DFT results

Q: What does r²SCAN give for Ir-193 Moessbauer spectrometry of Ca₄Ir₂Zn₃ in #12?
A: The Ir quadrupole splitting is 3.19 mm/s, the electric field gradient Vzz at Ir is 19.5 ×10²¹ V/m² and the Ir quadrupolar asymmetry parameter ηQ is 0.61.

Task: estimate the r²SCAN result for Au-197 Moessbauer spectrometry of AgAu in #141.
Answer: Au quadrupole splitting -0.23 mm/s, electric field gradient Vzz at Au -2.19 ×10²¹ V/m² and Au quadrupolar asymmetry parameter ηQ 0.00

Q: What does r²SCAN give for Ir-193 Moessbauer spectrometry of MgZrIr in #62?
A: The Ir quadrupole splitting is 2.66 mm/s, the electric field gradient Vzz at Ir is 15.3 ×10²¹ V/m² and the Ir quadrupolar asymmetry parameter ηQ is 0.90.

Q: What does r²SCAN give for the 193Ir Mössbauer spectrum of La3Ir2Si3 in Cmcm?
A: The Ir quadrupole splitting is 2.97 mm/s, the electric field gradient Vzz at Ir is 19.3 ×10²¹ V/m² and the Ir quadrupolar asymmetry parameter ηQ is 0.05.

Q: What does r²SCAN give for Ir-193 Moessbauer spectrometry of Ba₂CdIrO₆ in #225?
A: The Ir quadrupole splitting is 0.00 mm/s, the electric field gradient Vzz at Ir is 0.031 ×10²¹ V/m² and the Ir quadrupolar asymmetry parameter ηQ is 0.00.

Task: estimate the r²SCAN result for Au-197 Moessbauer spectrometry of Sr₂AuZn₄Si₃ in #115.
Answer: Au quadrupole splitting -1.02 mm/s, electric field gradient Vzz at Au -9.66 ×10²¹ V/m² and Au quadrupolar asymmetry parameter ηQ 0.00

Q: What does r²SCAN give for Au-197 Moessbauer spectrometry of Au₂GaSn in #59?
A: The Au quadrupole splitting is -1.40 mm/s, the electric field gradient Vzz at Au is -13.2 ×10²¹ V/m² and the Au quadrupolar asymmetry parameter ηQ is 0.08.

Q: What does r²SCAN give for Ir-193 Moessbauer spectrometry of SrIrIn₃ in #11?
A: The Ir quadrupole splitting is 0.96 mm/s, the electric field gradient Vzz at Ir is 6.24 ×10²¹ V/m² and the Ir quadrupolar asymmetry parameter ηQ is 0.13.

Task: estimate the r²SCAN result for the 193Ir Mössbauer spectrum of La4IrPd in P21/m.
Answer: Ir quadrupole splitting -4.79 mm/s, electric field gradient Vzz at Ir -29.2 ×10²¹ V/m² and Ir quadrupolar asymmetry parameter ηQ 0.63

Task: estimate the r²SCAN result for the 193Ir Mössbauer spectrum of YMg3Ir in P21/m.
Answer: Ir quadrupole splitting 4.20 mm/s, electric field gradient Vzz at Ir 26.6 ×10²¹ V/m² and Ir quadrupolar asymmetry parameter ηQ 0.40

Q: What does r²SCAN give for Ir-193 Moessbauer spectrometry of CaMg₂Ir in #62?
A: The Ir quadrupole splitting is 1.64 mm/s, the electric field gradient Vzz at Ir is 10.4 ×10²¹ V/m² and the Ir quadrupolar asymmetry parameter ηQ is 0.33.

Q: What does r²SCAN give for the 197Au Mössbauer spectrum of BaAu2Ga3 in P6/mmm?
A: The Au quadrupole splitting is -1.81 mm/s, the electric field gradient Vzz at Au is -17.0 ×10²¹ V/m² and the Au quadrupolar asymmetry parameter ηQ is 0.00.